Calculated properties

Compound; System; Theory; Remark; E_act vs. separately adsorbed reactants [eV]
elementary step Cp2ScCl_ads + AlH2_ads → Cp2Sc_ads + AlH2Cl_ads on the Al/Sc-terminated (111) facet of Al3Sc; -; optB88-vdW//rev-vdW-DF2; the same calculation in rev-vdW-DF2 missed its lab check; 0.65
elementary step cyclo[C(CHC)CH(O)CHCCHCH]* + O* -> cyclo[C(CHC)CH(O)CHCCCH]* + OH* on the Ru(10-11) surface; -; optB88-vdW//rev-vdW-DF2; the same calculation in rev-vdW-DF2 missed its lab check; 1.97
surface reaction CH3NC(ads) + O(ads) → CH2NC(ads) + OH(ads) on W(110); -; rev-vdW-DF2; this method missed its lab check; 1.78
surface reaction CH2(ads) + O(ads) → CH(ads) + OH(ads) on Mo(321); -; r2SCAN+rVV10//rev-vdW-DF2; the same calculation in rev-vdW-DF2 missed its lab check; 1.07
the reaction Rh(MeCp)(chd)* + O* → Rh(chd)* + cyclo[C(CH3)(O)CHCHCHCH]* on Rh(111); chd: 1,3-cyclohexadiene; optB88-vdW//rev-vdW-DF2; "the same calculation in rev-vdW-DF2 missed its lab check; the path may rise further; only an estimate, as no saddle converged"; 0.23
reaction Ir(MeCp)* + O* → Ir(cyclo[C(CH2)CHCHCHCH])* + OH* on Ir(211); -; r2SCAN+rVV10//rev-vdW-DF2; the same calculation in rev-vdW-DF2 missed its lab check; 1.23
surface step NbF5* + SiH3* → NbF4* + SiH3F* on the silicon-terminated (10-12) face of NbSi2; -; optB88-vdW//rev-vdW-DF2; "the same calculation in rev-vdW-DF2 missed its lab check; the saddle is only one stage's, and another may be higher; a lower path, on which other bonds change too, may exist; DFT didn't follow the whole path"; 0.84
surface reaction Ti(N(CH3)2)2Cl2(ads) + AlH(CH3)2(ads) → Ti(N(CH3)2)2Cl(ads) + AlH(CH3)2Cl(ads) on aluminum-terminated Al3Ti(110); -; RPBE//rev-vdW-DF2; the program warned about an electronic state; 0.72
surface reaction CH2CHCH(ads) + O(ads) → CHCHCH(ads) + OH(ads) on Ni(111); -; optB88-vdW//rev-vdW-DF2; the same calculation in rev-vdW-DF2 missed its lab check; 1.24
elementary step TaBr5(ads) + H(ads) → TaBr4(ads) + HBr(ads) on the Si-terminated (10-12) surface of TaSi2; -; optB88-vdW//rev-vdW-DF2; "the same calculation in rev-vdW-DF2 missed its lab check; the barrier may be far too high, as the path may not begin at the reactant's lowest pose"; 1.22
reaction MoI4* + SiCl3* → MoI3* + SiCl3I* on Si-terminated hexagonal MoSi2(10-11); -; RPBE//rev-vdW-DF2; "the surface itself rearranges; close to its periodic image, so may depend on the cell's size; only an estimate, as no saddle converged; further bonds break past the saddle"; 0.87
surface step Al(CH3)3Br* + TaBr4* → Al(CH3)2Br* + Ta(CH3)Br4* on the aluminum-terminated (110) face of Al3Ta; -; optB88-vdW//rev-vdW-DF2; "the same calculation in rev-vdW-DF2 missed its lab check; only an estimate, as no saddle converged; further bonds break past the saddle"; 1.72